Q: What does HSE06 hybrid DFT give for PuNF (P4/nmm)?
A: The computed least direct gap is 1.68 eV.

Q: What does r2SCAN with HSE06 band edges give for an In-on-Nb antisite defect in wolframite NbInO<sub>4</sub> (in the growth environment that most promotes this defect)?
A: The formation energy with Fermi level at valence band top (charge +4) is 1.40 eV, the formation energy with Fermi level at valence band top (charge +3) is 1.69 eV, the formation energy with Fermi level at valence band top (charge +2) is 2.27 eV, the formation energy with Fermi level at valence band top (charge +1) is 3.45 eV, the formation energy with Fermi level at valence band top (charge -1) is 5.12 eV and the formation energy with Fermi level at valence band top (charge -2) is 6.76 eV.

Task: estimate the r2SCAN meta-GGA result for AuTiS2 (R-3m).
Answer: field gradient Vzz (Au) -37.0 ×10²¹ V/m², field gradient's asymmetry (Au) 0.00, quadrupole coupling size (Au) 489 MHz and highest NQR line (Au) 245 MHz

Task: estimate the r2SCAN meta-GGA result for amorphous Al0.9Lu0.1O1.5 on GaN (remark: a learned potential made the glass).
Answer: insulator density 3.848 g/cm³ and insulator's optical permittivity 2.828